Simulation summary

With GGA-PBE, we obtain for alpha-iron(II) sulphate (ferromagnetically ordered) a lattice parameter along the a axis of 5.306 angstrom, a lattice parameter b of 8.116 angstrom, a c-axis lattice parameter of 6.740 angstrom, a density of 3.476 g/cc and a mean nearest-neighbour distance of 1.581 angstrom. In the lab, FeSO4 (α, CrVO4 type, Cmcm) shows a density of 3.65 g/cm³ (powder, X-ray density).

Calculations on HfTi₂VSi₄ in Pmmm with r²SCAN yield a lattice parameter along the a axis of 3.595 angstrom, a lattice parameter b of 4.369 angstrom, a c-axis lattice parameter of 7.522 angstrom, a density of 6.149 g/cc and a mean nearest-neighbour distance of 2.570 angstrom.

Calculations on ZrMoO5 in Pm with GGA-PBE yield a lattice parameter along the a axis of 3.975 angstrom, a lattice parameter b of 3.795 angstrom, a c-axis lattice parameter of 6.591 angstrom, a density of 4.511 g/cc, a mean nearest-neighbour distance of 1.891 angstrom and an interaxial angle β in the conventional cell of 98.44 °.

Calculations on NaI in Fm-3m (at 0.5 GPa) with r²SCAN yield a lattice parameter along the a axis of 6.389 angstrom, a density of 3.817 g/cc, a mean nearest-neighbour distance of 3.195 angstrom, a distance from iodine to the closest atom in its first coordination shell of 3.195 angstrom, a maximum first-shell I–neighbour separation r_max of 3.195 angstrom and a (V − V0)/V0 of -2.615 %. Experimentally, NaI (NaCl type, Fm-3m) at ambient pressure has a density of 3.667 g/cm³ (293 K, X-ray). Experimentally, NaI (rock-salt (B1), Fm-3m) at ambient pressure has a = 6.46 Å (298 K).

Calculations on MgHgZnS₃ in P3m1 with GGA-PBEsol yield a lattice parameter along the a axis of 3.696 angstrom, a c-axis lattice parameter of 9.101 angstrom, a density of 5.960 g/cc and a mean nearest-neighbour distance of 2.583 angstrom.

With GGA-PBEsol, we obtain for MnFeCoNi in Pmm2 (uniaxial strain ∥ [100]: +1.6%) a lattice parameter along the a axis of 2.514 angstrom, a lattice parameter b of 3.424 angstrom, a c-axis lattice parameter of 4.950 angstrom, a density of 8.901 g/cc, a mean nearest-neighbour distance of 2.447 angstrom and a distance from iron to the closest atom in its first coordination shell of 2.438 angstrom.

With PBE+U, we obtain for AuCu₃V₄O₁₂ in R3̄ a lattice parameter along the a axis of 10.46 angstrom and a c-axis lattice parameter of 6.409 angstrom.

With GGA-PBE, we obtain for ScGe2NbO6 in Amm2 a lattice parameter along the a axis of 7.926 angstrom, a lattice parameter b of 5.883 angstrom, a c-axis lattice parameter of 6.019 angstrom, a density of 4.486 g/cc, a mean nearest-neighbour distance of 1.928 angstrom and a distance from niobium to the closest atom in its first coordination shell of 1.823 angstrom.